First-principles data

formula & space group & method & modulus of elasticity in shear [GPa] & Young's modulus [GPa] & Poisson's ratio σ & crystallographic density D$_{x}$ [g/cm3] & incompressibility K [GPa] & universal anisotropy factor A$_{U}$ \\
\hline
LaAu2In4 & Pnma & DFT (r2SCAN) & 31.4 & 83.0 & 0.32 & 10 & 76.8 & 0.35 \\
Sc6Zn2CO & Fm-3m & DFT (r2SCAN) & 83.9 & 198 & 0.18 & 4.12 & 104 & 0.00 \\